First-principles data

HfNbV4 in F-43m; r2SCAN+SOC; density of states within about 0.2 eV of the Fermi level 1.829 states/eV per atom